- Si(100)-(2×1), with one NH2 and one H on each dimer, and every NH2 on the same side of the row, band of the rock of NH2 bonded to Si (mixed with the Si-N stretch of NH2 bonded to Si; the lower in wavenumber of 2 such; 3 modes per cell) at the reacting site after the step N-H* + MoO2Cl2 → N-MoO2Cl* + HCl, 1.2 nm² cell: PBEsol (remark: the product may have lower forms) harmonic wavenumber (intensity-weighted mean) 808 cm-1